Calculated properties

ZrO2 in the polar orthorhombic Pca2_1 structure doped with Sn at 6.25% of cation sites and containing uncompensated O vacancies at 3.12% of O sites, zero external stress, one special quasi-random Zr30Sn2O62 cell, domain-wall-free switching with interchange of the spacer and polar layers
functional: r2SCAN+rVV10
remark: this method missed its lab check; real films switch at far lower fields
theoretical intrinsic coercivity from the steepest slope of the polarization-reversal path, forward: 8.3 MV/cm
intrinsic coercive field for backward switching, from the steepest slope of the energy path: 4.5 MV/cm

SiO2(101) surface (α-cristobalite) bearing 4.9 OH/nm² as single silanols, reaction O-MoOCl3* + H2O → O-MoOCl2(OH)* + HCl (co-reactant's ligand exchange; following O-H* + MoOCl4 → O-MoOCl3* + HCl; the grafted Mo is bonded to one O of the surface), periodic surface cell, 1.63 nm²
functional: r2SCAN+rVV10
zero-point vibrational energy (ZPVE) correction to the barrier height, measured from the adsorbed state: -0.17 eV
ZPE contribution to the saddle-point energy relative to the separated reactants: -0.04 eV
ZPE correction to the adsorption energy of the unreacted adsorbed state: 0.13 eV
ΔE_ZPE of the overall reaction, from separated reactants to separated products: -0.06 eV

ferroelectric orthorhombic HfO2, Ni interstitial
functional: HSE
remark: a lower state may be missing; this method missed its lab check
minimum stable charge state: -2 e

InGaZnO4 in a low-density amorphous state at 5.24 g/cm³, O atom (of a hydroxyl; neighbours Zn at 2.12 Å (which has 4 O), In at 2.25 Å (5 O), In at 2.40 Å (6 O); H at 0.970 Å; 0.97 Å from the defect) at interstitial H (charge +1; as a hydroxyl; nearest metals In at 2.8 Å, Zn at 2.9 Å, In at 3.0 Å, Zn at 3.0 Å and In at 3.1 Å), broadening of 1 eV, energy axis shifted so the ZnO peak matches experiment
functional: LAK with a full core hole on r2SCAN geometries
remark: such values missed their lab check; a learned potential made the glass; includes a lasting rearrangement of the glass
E_onset (O K-edge, σ = 0.25 Mb): 532.88 eV
centre of gravity of the oxygen K-edge X-ray absorption spectrum over 528–548 eV: 539.03 eV
1st peak energy in O K-XANES (of 3 peaks): 535.2 eV
photon energy of O K-edge absorption peak 2 of 3: 537.6 eV
O K-edge absorption peak energy (3rd of 3 peaks): 544.0 eV

TaC in Fm-3m, cubic, O interstitial, most stable position, O coordination: 1 C, O source: O2(g)
functional: r2SCAN+rVV10 on rescaled r2SCAN geometries
remark: not checked against measurements
solution energy without ZPE correction: 1.92 eV
energy of dissolution (r2SCAN ZPVE included): 1.99 eV

the aqueous cleavage of the P-O bond of PO(OH)2-OSi(OH)3 (a cluster model of phosphosilicate glass) by H3PO4, 3 further explicit waters, etchant at 1 mol/L, direct path with no adduct
functional: ωB97M-V/SMD//B3LYP-D4
remark: this method missed its lab check
maximum Gibbs energy rise from the reactants or any minimum to a later transition state at 25 °C: 152.9 kJ/mol
log10(k_Eyring/s⁻¹) per bond at 25 °C with 1 mol/L etchant: -14.0
Eyring log(k_2/M⁻¹ s⁻¹) per bond at 25 °C and infinite dilution: -12.6

(001)-oriented ferroelectric PbTiO3 film (P4mm) sandwiched between short-circuited TiN(001) electrodes, 16 cation planes thick, ending in TiO2 below and PbO above, rock-salt TiN strained to fit the film, abrupt single-domain model
functional: PBEsol on r2SCAN+rVV10 geometries
remark: not checked against measurements; the electrode is strained by up to 8.1%; sensitive to the k-mesh; carriers spilled into the film in r2SCAN+rVV10, so barriers and fields reflect a pinned band edge, not the interface; such voltages were far off in lab checks, mostly with the wrong sign
built-in potential difference at zero D field (electron SBH, top minus bottom): 0.03 V

amorphous In-Ga-Zn oxide (In:Ga:Zn = 1:2:1), O atom (bonded to 3 In and 1 Zn; 3.80 Å from the defect) at an O vacancy (charge +2; the missing O was bonded to 1 In, 1 Ga and 1 Zn; nearest metals Zn at 2.1 Å, Ga at 2.7 Å, In at 2.9 Å, Zn at 3.4 Å and Ga at 3.5 Å)
functional: r²SCAN
remark: such values missed their lab check; a learned potential made the glass; includes a lasting rearrangement of the glass
C_Q(¹⁷O): -2.88 MHz
quadrupolar asymmetry parameter η_Q: 0.13